Simulation summary

| compound | case | method | remark | result |
|---|---|---|---|---|
| HCOOH* → HCOO* + H* on Rh(111) precovered with 9.9 CO/nm² | in-plane cell area 1.01 nm² | harmonic transition-state theory on r2SCAN+rVV10//rev-vdW-DF2 | the same calculation in rev-vdW-DF2 missed its lab check on clean surfaces' barriers; the barrier may be too high, as the path starts above the reactants' lowest state; the slab's lower magnetic state isn't used | log10 of the forward rate coefficient in s⁻¹ at 200 °C 4.0; log10 of the forward rate coefficient in s⁻¹ at 300 °C 5.5; log10 of the forward rate coefficient in s⁻¹ at 400 °C 6.6; log10 of the reverse reaction rate per site in s⁻¹ at unit coverages and 300 °C 6.6 |
| formation of IrF5* and CH3CH(CH2)CH3* from Ir(CH3CH(CH2)CH3)F5* on IrAl(110) terminated by both Al and Ir atoms | - | harmonic transition-state theory on RPBE//rev-vdW-DF2 | a bond is so stretched that an adsorbate may be little more than its pieces; the barrier may be far too high, as the path may not begin at the reactant's lowest pose; only an estimate, as no saddle converged | log10 of the forward rate coefficient in s⁻¹ at 200 °C 5.1; log10 of the forward rate coefficient in s⁻¹ at 300 °C 6.4; log10 of the forward rate coefficient in s⁻¹ at 400 °C 7.3 |
| dissociation of MoO(NH)(OH)Cl2* into MoO(NH)Cl2* and OH* on Mo/N-terminated β-Mo2N(001) | - | harmonic transition-state theory on rev-vdW-DF2 | this method missed its lab check on barriers | log10 of the forward rate coefficient in s⁻¹ at 200 °C 6.6; log10 of the forward rate coefficient in s⁻¹ at 300 °C 7.7; log10 of the forward rate coefficient in s⁻¹ at 400 °C 8.5; log10 of the reverse reaction rate per site in s⁻¹ at unit coverages and 300 °C 4.6 |
| the reaction CH2NH* → CH2* + NH* on Ni/Si-terminated NiSi(111) | - | harmonic transition-state theory on optB88-vdW//rev-vdW-DF2 | the same calculation in rev-vdW-DF2 missed its lab check on barriers | log10 of the forward rate coefficient in s⁻¹ at 200 °C 3.3; log10 of the forward rate coefficient in s⁻¹ at 300 °C 5.1; log10 of the forward rate coefficient in s⁻¹ at 400 °C 6.5; log10 of the reverse reaction rate per site in s⁻¹ at unit coverages and 300 °C 1.2; log10 of the reactive sticking coefficient at 300 °C 0.0 |
| reaction Ti(N(CH3)2)(NH3)(Cp)* → Ti(HN(CH3)2)(NH2)(Cp)* on N/Ti-terminated TiN(100) | - | harmonic transition-state theory on RPBE//rev-vdW-DF2 | further bonds break past the saddle | log10 of the forward rate coefficient in s⁻¹ at 200 °C 2.1; log10 of the forward rate coefficient in s⁻¹ at 300 °C 3.9; log10 of the forward rate coefficient in s⁻¹ at 400 °C 5.1; log10 of the reverse rate coefficient in s⁻¹ at 300 °C 1.8 |
| the reaction Al(CH3)F* → Al(CH3)* + F* on Mo(110) | - | harmonic transition-state theory on optB88-vdW//rev-vdW-DF2 | the same calculation in rev-vdW-DF2 missed its lab check on barriers | log10 of the forward rate coefficient in s⁻¹ at 200 °C 8.2; log10 of the forward rate coefficient in s⁻¹ at 300 °C 9.0; log10 of the forward rate coefficient in s⁻¹ at 400 °C 9.6; log10 of the reverse reaction rate per site in s⁻¹ at unit coverages and 300 °C 10.3 |
| reaction of adsorbed Al(N(CH3)2)3 with adsorbed TiI4 to form adsorbed Al(N(CH3)2)3I and TiI3 on the Al-terminated (110) surface of γ-TiAl | - | harmonic transition-state theory on optB88-vdW//rev-vdW-DF2 | the same calculation in rev-vdW-DF2 missed its lab check on barriers; an adsorbed state has a lower form, perhaps behind a barrier; the program warned about an electronic state; close to its periodic image, so may depend on the cell's size; a lower minimum lies just before the saddle | log10 of the site-normalized forward rate constant in s⁻¹ at unit coverages, 200 °C 13.0; log10 of the site-normalized forward rate constant in s⁻¹ at unit coverages, 300 °C 13.1; log10 of the site-normalized forward rate constant in s⁻¹ at unit coverages, 400 °C 13.1 |
| the reaction SiCl2CH2CHCH2* → CH2CHCH2* + SiCl2* on Si-terminated NiSi2(111) | - | harmonic transition-state theory on optB88-vdW//rev-vdW-DF2 | the same calculation in rev-vdW-DF2 missed its lab check on barriers | log10 of the forward rate coefficient in s⁻¹ at 200 °C 0.7; log10 of the forward rate coefficient in s⁻¹ at 300 °C 3.1; log10 of the forward rate coefficient in s⁻¹ at 400 °C 4.7; log10 of the reverse reaction rate per site in s⁻¹ at unit coverages and 300 °C 7.3 |
| decomposition of surface-bound CCN to surface CN and a C adatom on Si-terminated tetragonal WSi2(112) | - | harmonic transition-state theory on RPBE//rev-vdW-DF2 | - | log10 of the forward rate coefficient in s⁻¹ at 200 °C -4.0; log10 of the forward rate coefficient in s⁻¹ at 300 °C -0.9; log10 of the forward rate coefficient in s⁻¹ at 400 °C 1.3 |
| the reaction CHNH* → HCN* + H* on Si-terminated ZrSi2(021) (axes c < a < b) | - | harmonic transition-state theory on r2SCAN+rVV10//rev-vdW-DF2 | the same calculation in rev-vdW-DF2 missed its lab check on barriers | log10 of the forward rate coefficient in s⁻¹ at 200 °C 1.7; log10 of the forward rate coefficient in s⁻¹ at 300 °C 3.6; log10 of the forward rate coefficient in s⁻¹ at 400 °C 5.0; log10 of the reverse reaction rate per site in s⁻¹ at unit coverages and 300 °C 1.6 |
| breakup of surface-bound CH3C(O)CHC(CH2)O into an adsorbed CH3CCHC(CH2)O fragment and one oxygen adatom on the scandium/silicon-terminated (010) face of ScSi (c the shortest axis, b the longest) | - | harmonic transition-state theory on optB88-vdW//rev-vdW-DF2 | the same calculation in rev-vdW-DF2 missed its lab check on barriers; the program warned about an electronic state; the surface itself rearranges | log10 of the forward rate coefficient in s⁻¹ at 200 °C -0.2; log10 of the forward rate coefficient in s⁻¹ at 300 °C 2.0; log10 of the forward rate coefficient in s⁻¹ at 400 °C 3.5; log10 of the reverse reaction rate per site in s⁻¹ at unit coverages and 300 °C 0.9 |
| the reaction cyclo[CH(SiH2)CHCHCHCH]* → cyclo[CH(SiH)CHCHCHCH]* + H* on Si-terminated PtSi(011) (axes b < a < c) | - | harmonic transition-state theory on RPBE//rev-vdW-DF2 | the barrier may be too low, as DFT didn't follow the whole path | log10 of the forward rate coefficient in s⁻¹ at 200 °C 6.1; log10 of the forward rate coefficient in s⁻¹ at 300 °C 7.3; log10 of the forward rate coefficient in s⁻¹ at 400 °C 8.2; log10 of the reverse reaction rate per site in s⁻¹ at unit coverages and 300 °C 4.5 |
| AlH(CH3)2Br(ads) → AlH(CH3)Br(ads) + CH3(ads) on mixed-terminated (Al/Sc) Al3Sc(111) | - | harmonic transition-state theory on optB88-vdW//rev-vdW-DF2 | the same calculation in rev-vdW-DF2 missed its lab check on barriers; only an estimate, as no saddle converged; further bonds break past the saddle | log10 of the forward rate coefficient in s⁻¹ at 200 °C 1.0; log10 of the forward rate coefficient in s⁻¹ at 300 °C 3.0; log10 of the forward rate coefficient in s⁻¹ at 400 °C 4.3; log10 of the reverse reaction rate per site in s⁻¹ at unit coverages and 300 °C 3.8 |
| dissociation of adsorbed CH2OH into adsorbed CH2 and OH on Si-terminated hexagonal MoSi2(10-11) | - | harmonic transition-state theory on RPBE//rev-vdW-DF2 | the surface itself rearranges | log10 of the forward rate coefficient in s⁻¹ at 200 °C 7.1; log10 of the forward rate coefficient in s⁻¹ at 300 °C 8.2; log10 of the forward rate coefficient in s⁻¹ at 400 °C 9.0 |
| reaction CH2CHCCH* + O* → CHCHCCH* + OH* on the Ir(211) surface | - | harmonic transition-state theory on optB88-vdW//rev-vdW-DF2 | the same calculation in rev-vdW-DF2 missed its lab check on barriers | log10 of the site-normalized forward rate constant in s⁻¹ at unit coverages, 200 °C -1.5; log10 of the site-normalized forward rate constant in s⁻¹ at unit coverages, 300 °C 1.1; log10 of the site-normalized forward rate constant in s⁻¹ at unit coverages, 400 °C 2.9; log10 of the reverse reaction rate per site in s⁻¹ at unit coverages and 300 °C 2.2 |
| SiI3CH3* → CH3* + SiI3* on Si-terminated C54-TiSi2(111) | - | harmonic transition-state theory on rev-vdW-DF2 | this method missed its lab check on barriers; only an estimate, as no saddle converged | log10 of the forward rate coefficient in s⁻¹ at 200 °C 1.2; log10 of the forward rate coefficient in s⁻¹ at 300 °C 3.4; log10 of the forward rate coefficient in s⁻¹ at 400 °C 5.0; log10 of the reverse reaction rate per site in s⁻¹ at unit coverages and 300 °C -1.3; log10 of the reactive sticking coefficient at 300 °C -8.3 |